First-principles data

Calculations on a Σ17(410) molybdenum grain boundary with sulfur replacing the host atom at the roomy site with r2SCAN yield a segregation energy per defect of -2.27 eV and an excess volume of 0.661 Å. Calculations on a Σ5(210) Cu grain boundary with C at interstitial sites 1 and 2 with r2SCAN yield a segregation energy per defect of -1.34 eV, a boundary energy of -1.99 J/m² and an excess volume of 1.19 Å. Calculations on a (11$\bar{2}$3) grain boundary in Ru with interstitial O at site 1 with r2SCAN (our DFT code, on a learned potential's structure, mesh ang: 32) yield a segregation energy per defect of -1.79 eV and a boundary energy of 0.87 J/m². With r2SCAN, we obtain for the O-doped Cu Σ11(113) GB (tight substitutional site, 2× cell) a segregation energy per defect of -0.0500 eV, a boundary energy of 0.31 J/m² and an excess volume of 0.691 Å. With r2SCAN, we obtain for a Σ27(115) CSL boundary in copper with interstice 2 occupied by O and the host atom at the large-volume site replaced by S a segregation energy per defect of -0.38 eV and an excess volume of 1.70 Å. With r2SCAN (VASP, on a learned potential's structure, coarse mesh), we obtain for a (10-11) grain boundary in Ru with C in hole 1 and C in hole 3 a segregation energy per defect of -0.42 eV and a boundary energy of -0.43 J/m². With r2SCAN (VASP, on a learned potential's structure, coarse mesh), we obtain for a Σ9(221) grain boundary in Cu with C in hole 1 and O for its roomy atom and S for its tight atom a segregation energy per defect of -0.67 eV and a boundary energy of -0.81 J/m². Calculations on a Σ13(134) grain boundary in Ir with C in hole 3 and F for its roomy atom and N for its tight atom with r2SCAN yield a segregation energy per defect of -0.86 eV, a boundary energy of 0.75 J/m², an excess volume of 1.15 Å and a specific resistance of 1.170 fΩ m². Calculations on a Σ5 (100) twist boundary in copper with the atom at the spacious site removed with PET-MAD (a learned potential) yield a segregation energy per defect of -0.714 eV, a boundary energy of 1.057 J/m² and an excess volume of 0.429 Å. With LDA (VASP, on a learned potential's structure, mesh ang: 32), we obtain for a Σ11(113) rhodium grain boundary containing an interstitial sulfur impurity at site 1 a segregation energy per defect of -0.56 eV. Calculations on a (11-23) grain boundary in Ru with C in hole 2 and its roomy atom taken out and O for its tight atom with PET-MAD (a learned potential) yield a segregation energy per defect of -1.03 eV, a boundary energy of 1.14 J/m² and an excess volume of 1.05 Å. Calculations on the Mo Σ3(111) CSL boundary with C solute in interstitial void no. 2 (2-fold simulation cell) with r2SCAN yield a segregation energy per defect of -2.28 eV, a boundary energy of 1.00 J/m² and an excess volume of 0.387 Å. With r2SCAN (our DFT code, mesh ang: 32), we obtain for the P-doped Co Σ11(113) GB (tight substitutional site) a segregation energy per defect of -0.23 eV and a boundary energy of 0.21 J/m². Calculations on a (10$\bar{1}$2) grain boundary in ruthenium doped substitutionally with sulfur at the site of small local atomic volume with r2SCAN (our DFT code, on a learned potential's structure, mesh ang: 32) yield a segregation energy per defect of -1.72 eV. With PET-MAD (a learned potential), we obtain for a Σ9(114) grain boundary in Mo with O in hole 1 and C in hole 3 a segregation energy per defect of -1.86 eV, a boundary energy of -0.97 J/m² and an excess volume of 0.698 Å. With PET-MAD (a learned potential), we obtain for a Σ11(113) grain boundary in Ir with Si in hole 1 and H for its tight atom a segregation energy per defect of -0.4 eV, a boundary energy of -0.59 J/m² and an excess volume of 1.19 Å.